Calculated properties

huntite-type Fe3LaB4O12 ((0001) plane strained biaxially by +0.75%) was studied in GGA-PBEsol (remark: not the ground state; doubtful), where its hole effective mass (harmonic mean over directions) equals 2.784 m0.
Ti2SrPbO6 (space group P4mm) was studied in PBE+U (remark: doubtful), where its hole effective mass (harmonic mean over directions) equals 1.543 m0.
Within GGA-PBE, NbTaLi2O6 (space group C2) (remark: doubtful) is found to have a hole effective mass (harmonic mean over directions) of 1.471 m0.
Within PBE+D3(BJ), NaHHf2O5 (space group Cm) (remark: doubtful) is found to have a hole effective mass (harmonic mean over directions) of 1.556 m0.
Within mBJ, Sn2PbBaO6 (space group P4/mmm) (remark: doubtful) is found to have a hole effective mass (harmonic mean over directions) of 1.605 m0.
Ga2ScYO6 (space group R3) was studied in GGA-PBEsol (remark: doubtful), where its hole effective mass (harmonic mean over directions) equals 2.116 m0.
GaAl3N4 (space group Cm) (-2.25% biaxial strain in the (001) plane, other dimensions held) was studied in LDA, where its hole effective mass (harmonic mean over directions) equals 0.704 m0, its E_strain equals 16.64 meV atom⁻¹ and its average in-plane stress (tensile positive) equals -11.90 GPa.
Within GGA-PBE, Zn2SO (space group Cm) (+3% shear deformation between [001] and [100]) is found to have a hole effective mass (harmonic mean over directions) of 0.457 m0.